Fe6AlGe (#187), (0001)-layered antiferromagnetic order by WC (remark: doubtful: it includes the strain energy of another functional's geometry) => energy relative to the ferromagnetic start 101.9 meV per Fe atom
Cr2Fe (#69) by AM05 (remark: doubtful: it includes the strain energy of another functional's geometry) => formation energy 0.0 eV per atom
ZnPbSn4N2 (#187) by HSE06 (remark: doubtful: it includes the strain energy of another functional's geometry) => formation energy 0.4 eV per atom
GeSbTe3 (#11), strained +2.25% in shear between [010] and [100] by LDA (remark: doubtful) => density of states within about 0.2 eV of the Fermi level 0.572 states/eV per atom
Mn2C (P63/mmc) by LDA => density of states within about 0.2 eV of the Fermi level 0.507 states/eV per atom
RhCo2CuAl4 (#166) by LAK (remark: doubtful: it includes the strain energy of another functional's geometry) => formation energy -0.5 eV per atom
Mg2Ge2BiSb3 (#5) by HSEsol => theoretical band gap 0.5 eV
TaPd6Al (#123), -1% uniaxial strain parallel to [001] by PET-OMat-S (machine-learned potential) => volume 15 Å³ per atom
TiNbGe2Si2 (F222) by PBEsol => elastic Debye temperature 571.6 K
BeMg2SeTe2 (#44), biaxial ε∥ = +1.2%, (010) plane by r2SCAN => theoretical band gap 2.3 eV
InMnI3 (#12) by rev-vdW-DF2 => net magnetic moment 1.0 μB per atom
Cr3Si-type V3Ni, -2% uniaxial strain parallel to [111] by r2SCAN => lattice constant a 4.631 Å, density 7.075 g/cm³, mean distance to the nearest neighbour 2.380 Å, shortest distance from Ni to its first shell of neighbours 2.572 Å, longest distance from Ni to its first shell of neighbours 2.606 Å, mean transverse strain 0.674 % [measured: unstrained V3Ni (A15, Pm-3n): a = 4.71 Å]